r²SCAN predicts that a substitutional magnesium impurity at the cobalt site (MgCo) in Co3Si in P63/mmc (1-in-18 replacement) has a DOS within ~0.4 eV of E_F of 1.071 states/eV per atom.
HSEsol predicts that CaLa4Ag5 in P4/mmm has a DOS within ~0.4 eV of E_F of 0.692 states/eV per atom.
HSE06+D3(BJ) predicts that neutral interstitial lithium (Li_i) in NbWV2S8 in P3m1 (36-atom simulation cell) has a DOS within ~0.4 eV of E_F of 0.149 states/eV per atom, an electron spin polarization in an energy window around E_F of 2.37 %, a M_tot per cell of 9.659 μB and a highest spin magnetic moment among all atomic sites of 1.252 μB.
HISS gives neutral antisite gallium on the copper sublattice (GaCu) in CaCu2Ga3 in P6/mmm (36-atom simulation cell) a DOS within ~0.4 eV of E_F of 0.190 states/eV per atom.
optB88-vdW gives Mo2CuAl3 in P63/mmc a DOS within ~0.4 eV of E_F of 0.487 states/eV per atom.
HSE gives Ir5Rh3 in P4/mmm a DOS within ~0.4 eV of E_F of 0.797 states/eV per atom.
MGGAC predicts that the neutral indium self-interstitial (In_i) in YIn3Te4 in R-3m (32-atom simulation cell) has a DOS within ~0.4 eV of E_F of 0.285 states/eV per atom.
r²SCAN predicts that Ba5Pt2In in Fmmm has a DOS within ~0.4 eV of E_F of 0.713 states/eV per atom.
GGA-PBEsol gives a substitutional tantalum impurity at the germanium site (TaGe) in full-Heusler MnCo2Ge (with 12.5% tantalum) a DOS within ~0.4 eV of E_F of 0.412 states/eV per atom, an electron spin polarization in an energy window around E_F of 53.25 %, a M_tot per cell of 41 μB and a highest spin magnetic moment among all atomic sites of 3.134 μB.
r²SCAN predicts that neutral antisite germanium on the silicon sublattice (GeSi) in LaRu2GeSi in I4mm (25-atom simulation cell) has a DOS within ~0.4 eV of E_F of 0.447 states/eV per atom.
rev-vdW-DF2 gives neutral antisite selenium on the molybdenum sublattice (Se_Mo) in MoVS2Se2 in P-6m2 (24-atom simulation cell) a DOS within ~0.4 eV of E_F of 0.583 states/eV per atom, an electron spin polarization in an energy window around E_F of -10.42 %, a M_tot per cell of 2.198 μB and a highest spin magnetic moment among all atomic sites of 0.552 μB.
GGA-PBEsol gives a substitutional gallium impurity at the silicon site (GaSi) in IrNiSi in F-43m (1-in-8 replacement) a DOS within ~0.4 eV of E_F of 0.471 states/eV per atom.
r²SCAN gives Co substituting for Pd in PdAg5 in Cmmm (1 in 6) a DOS within ~0.4 eV of E_F of 0.275 states/eV per atom, an electron spin polarization in an energy window around E_F of -2.61 %, a M_tot per cell of 2.02 μB and a highest spin magnetic moment among all atomic sites of 2.049 μB.
r²SCAN+SOC predicts that a substitutional zirconium impurity at the indium site (ZrIn) in A15 Nb3In (1-in-8 replacement) has a DOS within ~0.4 eV of E_F of 1.120 states/eV per atom.
r²SCAN+SOC gives Ru5Pt7 in Cm a DOS within ~0.4 eV of E_F of 0.992 states/eV per atom.
HSE03 gives a neutral selenium vacancy (VSe) (site 3 of 7) in TaSn3SSe7 in Pm (24-atom simulation cell) a DOS within ~0.4 eV of E_F of 0.261 states/eV per atom.
HSE predicts that Mg3RhPt2 in P-3m1 has a DOS within ~0.4 eV of E_F of 0.177 states/eV per atom.
HSE predicts that the neutral indium self-interstitial (In_i) in HfZr6In in P4/mmm (32-atom simulation cell) has a DOS within ~0.4 eV of E_F of 0.863 states/eV per atom.
r²SCAN+SOC gives neutral interstitial hydrogen (H_i) in Mg10LaPd2 in P-1 (26-atom simulation cell) a DOS within ~0.4 eV of E_F of 0.455 states/eV per atom.
HSE predicts that a substitutional cadmium impurity at the aluminum site (CdAl) in Sc2AlSi2 in P4/mbm (1-in-6 replacement) has a DOS within ~0.4 eV of E_F of 0.267 states/eV per atom.
HSE predicts that Li substituting for Pd in Pt5Pd in P4/mmm (1 in 4) has a DOS within ~0.4 eV of E_F of 1.036 states/eV per atom.
HSE12 gives O substituting for B in YRh2NiB in P2/m (1 in 6) a DOS within ~0.4 eV of E_F of 0.175 states/eV per atom.
HSE predicts that a substitutional sodium impurity at the zirconium site (NaZr) in ZrTe (zirconium monotelluride) in P-6m2 (1-in-18 replacement) has a DOS within ~0.4 eV of E_F of 0.284 states/eV per atom.
r²SCAN predicts that a substitutional zirconium impurity at the titanium site (ZrTi) (next to 8 Ti) in Ti5Nb2Au in I4/mmm (1-in-20 replacement) has a DOS within ~0.4 eV of E_F of 1.396 states/eV per atom.